Computed values

r²SCAN predicts that YNi₂GeP (I4mm, no. 107) has a density of electronic states g(E) within roughly 0.2 eV on either side of the Fermi level of 0.430 states/eV per atom. HSE06 predicts that A15 V₃Au (-0.8% biaxial strain in the (110) plane) has a density of electronic states g(E) within roughly 0.2 eV on either side of the Fermi level of 0.760 states/eV per atom, an energy difference ΔE with respect to the unstrained lattice of 2.221 meV atom⁻¹ and a direction-averaged in-plane stress σip (positive for tension) of -3.183 GPa. r²SCAN+SOC predicts that RbTaF3 (Pm-3m) (-1.5% biaxial strain in the (001) plane) has a density of electronic states g(E) within roughly 0.2 eV on either side of the Fermi level of 0.971 states/eV per atom and a direction-averaged in-plane stress σip (positive for tension) of -2.309 GPa. PBEsol gives TiCuAl₆ (P4/mmm, no. 123) a density of electronic states g(E) within roughly 0.2 eV on either side of the Fermi level of 0.550 states/eV per atom, an elastic tensor component C11 of 175.3 GPa, an elastic tensor component C12 of 78.64 GPa, an elastic tensor component C13 of 69.08 GPa, an elastic tensor component C33 of 168.1 GPa and an elastic tensor component C44 of -7.55 GPa. HSE06 gives La₄SnP (P4/mmm, no. 123) a density of electronic states g(E) within roughly 0.2 eV on either side of the Fermi level of 0.626 states/eV per atom. r²SCAN+SOC gives FeCoNi2 (P4/mmm) (+2% biaxial strain in the (001) plane) a density of electronic states g(E) within roughly 0.2 eV on either side of the Fermi level of 0.595 states/eV per atom, a maximum spin magnetic moment on a single atom of 3.043 μ_B and a highest atom-resolved orbital moment mL in absolute value of 0.072 μ_B. MS-B86bl gives Cu₂In (Cmcm, no. 63) (+0.5% biaxial strain in the (001) plane) a density of electronic states g(E) within roughly 0.2 eV on either side of the Fermi level of 0.276 states/eV per atom. PBEsol gives TiMo₂Si₆ (C222, no. 21) a density of electronic states g(E) within roughly 0.2 eV on either side of the Fermi level of 0.388 states/eV per atom. LDA gives Co₂NiAl₃ (C2/m, no. 12) (-3% biaxial strain in the (001) plane) a density of electronic states g(E) within roughly 0.2 eV on either side of the Fermi level of 0.416 states/eV per atom. r²SCAN gives PdCuSc2 (Fm-3m) a density of electronic states g(E) within roughly 0.2 eV on either side of the Fermi level of 0.664 states/eV per atom, a mean carrier speed at the Fermi energy of 5.548 10⁵ m/s, a G_Hill of 39.43 GPa, a Young's modulus E in the Hill approximation of 105.3 GPa, an elastic tensor component C11 of 150.6 GPa and an elastic tensor component C12 of 84.86 GPa. PBEsol predicts that ordered Hf₀.₅Ti₁.₅Zn (P3̄m1, no. 164) has a density of electronic states g(E) within roughly 0.2 eV on either side of the Fermi level of 1.486 states/eV per atom, a DOS spin polarization near EF of -10.43 %, a G_Hill of 47.61 GPa, a Young's modulus E in the Hill approximation of 125.8 GPa, an elastic tensor component C11 of 184.1 GPa and an elastic tensor component C12 of 113.3 GPa. AM05 gives CuHf3N4 (Pm-3m) a density of electronic states g(E) within roughly 0.2 eV on either side of the Fermi level of 0.286 states/eV per atom. r²SCAN predicts that La2CuSi3 (P-6m2) (on the lattice of La2AgSi3) (remark: doubtful) has a density of electronic states g(E) within roughly 0.2 eV on either side of the Fermi level of 0.508 states/eV per atom. rMS-RPBEl predicts that HfPdAgAl (F-43m) has a density of electronic states g(E) within roughly 0.2 eV on either side of the Fermi level of 0.390 states/eV per atom and a mean carrier speed at the Fermi energy of 5.381 10⁵ m/s. r²SCAN predicts that LaTaNbCu₂ (I4̄m2, no. 119) has a density of electronic states g(E) within roughly 0.2 eV on either side of the Fermi level of 1.230 states/eV per atom. WC predicts that KSrMg₄ (F4̄3m, no. 216) (remark: doubtful) has a density of electronic states g(E) within roughly 0.2 eV on either side of the Fermi level of 0.753 states/eV per atom. r²SCAN+SOC predicts that HfPtGe (P63mc) has a density of electronic states g(E) within roughly 0.2 eV on either side of the Fermi level of 0.230 states/eV per atom. r²SCAN+D3(BJ)-ATM predicts that ScIr2CuB2 (Cmmm) has a density of electronic states g(E) within roughly 0.2 eV on either side of the Fermi level of 0.471 states/eV per atom. TPSS predicts that Pd2InAl (P63/mmc) has a density of electronic states g(E) within roughly 0.2 eV on either side of the Fermi level of 0.320 states/eV per atom and a total energy with respect to the P4/mmm structure of 79.30 meV atom⁻¹. optB88-vdW predicts that PtAl4Sn (P4/mmm) has a density of electronic states g(E) within roughly 0.2 eV on either side of the Fermi level of 0.279 states/eV per atom. r²SCAN gives CaTi₂Ir₂ (I4/mmm, no. 139) (at 2.5 GPa) a density of electronic states g(E) within roughly 0.2 eV on either side of the Fermi level of 0.777 states/eV per atom. MS-B86bl gives La2Pt2Al (Immm) (on the lattice of La2Ni2Al) a density of electronic states g(E) within roughly 0.2 eV on either side of the Fermi level of 0.634 states/eV per atom. PBEsol gives InAl4N2As3 (I-4m2) a density of electronic states g(E) within roughly 0.2 eV on either side of the Fermi level of 0.128 states/eV per atom. When unstrained MnGaGe (Cu2Sb type, P4/nmm) is measured, the ordered moment is 1.66 μB (for Mn, M(I) site). LDA gives MnGaGe (P4/nmm, no. 129) (+1.5% shear strain between [110] and [001]) a density of electronic states g(E) within roughly 0.2 eV on either side of the Fermi level of 0.642 states/eV per atom, a DOS spin polarization near EF of -15.52 %, a maximum spin magnetic moment on a single atom of 2.170 μ_B, an energy difference ΔE with respect to the unstrained lattice of 0.753 meV atom⁻¹ and a shear component of the stress tensor of 1.181 GPa. LDA gives V2MoPd (P4/nmm) a density of electronic states g(E) within roughly 0.2 eV on either side of the Fermi level of 0.759 states/eV per atom. PBEsol predicts that TiVMo₂O₆ (R3, no. 146) (+1.2% biaxial strain in the (0001) plane) (remark: doubtful: it relaxed to a cell whose proportions differ from the given one's by over 8%) has a density of electronic states g(E) within roughly 0.2 eV on either side of the Fermi level of 0.495 states/eV per atom, a DOS spin polarization near EF of -44.38 %, a maximum spin magnetic moment on a single atom of 1.010 μ_B, an energy difference ΔE with respect to the unstrained lattice of 1.972 meV atom⁻¹ and a direction-averaged in-plane stress σip (positive for tension) of 2.674 GPa. r²SCAN gives Ti2GeSi2 (Immm) a density of electronic states g(E) within roughly 0.2 eV on either side of the Fermi level of 0.296 states/eV per atom, a Drude ħω_p (rms average over x, y and z) of 2.613 eV and a bulk resistivity × MFP, directional mean of 29.85 10⁻¹⁶ Ω m². PBEsol gives AgGaGe₅ (P4/mmm, no. 123) a density of electronic states g(E) within roughly 0.2 eV on either side of the Fermi level of 0.349 states/eV per atom. r²SCAN predicts that LaSc₂In₃ (P4/mmm, no. 123) has a density of electronic states g(E) within roughly 0.2 eV on either side of the Fermi level of 0.592 states/eV per atom. PBEsol+SOC gives Ta₄Mo (I4/m, no. 87) a density of electronic states g(E) within roughly 0.2 eV on either side of the Fermi level of 1.088 states/eV per atom. PBEsol predicts that W₂Nb₃C₅ (P6̄m2, no. 187) (on the lattice of W2Mo3C5) has a density of electronic states g(E) within roughly 0.2 eV on either side of the Fermi level of 0.460 states/eV per atom. SG4 predicts that V₂MoIr (Fm3̄m, no. 225) has a density of electronic states g(E) within roughly 0.2 eV on either side of the Fermi level of 1.020 states/eV per atom.